clean TiN(100) surface, reaction [C4H9S]* + Mo(C6H6)2 → [C4H9S]Mo(C6H6)* + C6H6 at a full inhibitor layer of butanethiol (bound by BuSH → C4H9S* + ½ H2; 5.6 per nm²), less one molecule per cell,, 1.78 nm² supercell by r2SCAN+rVV10 (remark: not checked against measurements; a structure isn't fully relaxed; from a constrained structure, not a true saddle; the reference layer relaxed to a lower form) → transition-state energy (relative to the separated reactants) 2.81 eV
amorphous SiO2 with 4.1×10¹⁴ OH/cm², reaction O-H* + AlMe2(OiPr) → O-AlMe(OiPr)* + CH4 (AlMe2(OiPr) = isopropoxodimethylaluminium) at a full inhibitor layer of bis(dimethylamino)dimethylsilane (bound by SiMe2(NMe2)2 + H* → SiC4H12N* + C2H7N; 2.1 per nm²), 1.45 nm² supercell by optB88-vdW//r2SCAN+rVV10 (remark: not checked against measurements; one patch of a glass that a learned potential made; the slab has a lower form) → transition-state energy (relative to the separated reactants) -0.26 eV, activation barrier (from the adsorbed state) 1.20 eV, shift of the transition-state energy by the inhibitor (inhibited less uninhibited surface, each at its best site) 0.88 eV, reaction energy (from the separated reactants to the adsorbed products) -1.87 eV, reaction energy (from the separated reactants to the separated products) -1.88 eV
amorphous HfO2 with 6.7 OH per nm², reaction O-H* + Hf(MeCp)2Me(OMe) → O-Hf(MeCp)2(OMe)* + CH4 (Hf(MeCp)2Me(OMe) = methoxo(methyl)bis(methylcyclopentadienyl)hafnium) at a full inhibitor layer of trimethoxy(propyl)silane (bound by Si(nPr)(OMe)3 + H* → SiC5H13O2* + CH4O; 2.5 per nm²), 1.19 nm² cell by rev-vdW-DF2//r2SCAN+rVV10 (remark: not checked against measurements; from a constrained structure, not a true saddle; one patch of a glass that a learned potential made) → transition-state energy (relative to the separated reactants) 4.17 eV, activation barrier (from the adsorbed state) 4.89 eV, shift of the transition-state energy by the inhibitor (inhibited less uninhibited surface, each at its best site) 4.57 eV
a-Si3N4 slab terminated by NH2 (4.3 nm⁻²) and NH (4.3 nm⁻²), reaction N-H* + Ru(tmm)(CO)3 → N-Ru(CO)3(tmm·H)* (Ru(tmm)(CO)3 = tricarbonyl(trimethylenemethane)ruthenium) at a full inhibitor layer of butyltrihydroxysilane (bound by Si(nBu)(OH)3 + NH2* → SiC4H11O3* + NH3; 3.4 per nm²), less one molecule per cell,, 1.16 nm² supercell by optB88-vdW//r2SCAN+rVV10 (remark: not checked against measurements; its edge-sharing tetrahedra may be unusually reactive; one patch of a glass that a learned potential made; the reference layer relaxed to a lower form; the slab has a lower form) → transition-state energy (relative to the separated reactants) 1.13 eV, activation barrier (from the adsorbed state) 2.08 eV, shift of the transition-state energy by the inhibitor (inhibited less uninhibited surface, each at its best site) 1.00 eV, reaction energy (from the separated reactants to the adsorbed products) 0.50 eV